Simulation summary

alpha-Al2O3 [R-3c], interstitial N, net spin 1 μB at charge +2 and 2 μB at charge +1 | HISS (remark: the same atoms are lower as another defect; a lower electronic state was found; such values missed their lab check) | vertical emission energy if radiative (electron capture at charge +2) 0.55 eV | vertical photoionization energy (hole release from charge +2) 8.90 eV
monoclinic HfO2 [P21/c], Si on Hf's site next to interstitial H, net spin 1 μB at charge 0 and 0 μB at charge -1 | DD-r2SCAN (remark: one charge is never the lowest (negative U); such values missed their lab check) | vertical emission energy if radiative (electron capture at charge 0) 0.82 eV | vertical photoionization energy (electron release from charge -1) 6.05 eV